crystal & system & functional & remark & integrated IR absorption intensity per cell, summed over both in-plane polarisations [km/mol] \\
\hline
adsorbate-free Si(100) with tilted dimers in a p(2×2) arrangement & band of the torsion of CH3 bonded to N (one mode per cell) at the reacting site after the step Hf(NEtMe)4 → Hf(NEtMe)3* + NEtMe*, computational cell 1.2 nm² in area & DFT (PBEsol) & not checked against measurements; the product may have lower forms; rough, from few k-points & 0.7 \\